PBEsol on HSE06 geometries gives a defect pair of O-site N and Hf-site Mg (N_{O}–Mg_{Hf}) in monoclinic hafnium dioxide (charge 0, spin 1/2, on the O site with 3 Hf at a mean 2.08 Å, about C1 symmetry, nucleus: O with 3 Hf at 2.03 to 2.12 Å, 2.63 Å from the atom with the most spin) a ¹⁷O isotropic hyperfine coupling constant of -12.6 MHz, an A_dip(¹⁷O) (A∥ = A_iso + 2A_dip) of -7.88 MHz, a CQ(¹⁷O) of -0.53 MHz and a net unpaired spin inside the atomic Voronoi polyhedron of 0.050 electrons.
PBEsol on HSE06 geometries gives a defect pair of Al-site Si and O-site Cl (Si_{Al}–Cl_{O}) in alpha-aluminium oxide (charge -1, spin 1/2, about C1 symmetry, nucleus: O with 3 Al at 1.83 to 1.94 Å and 1 Si at 1.84 Å, 1.84 Å from the atom with the most spin) a ¹⁷O isotropic hyperfine coupling constant of -49.1 MHz, an A_dip(¹⁷O) (A∥ = A_iso + 2A_dip) of -8.56 MHz, a CQ(¹⁷O) of -1.69 MHz and a net unpaired spin inside the atomic Voronoi polyhedron of 0.063 electrons.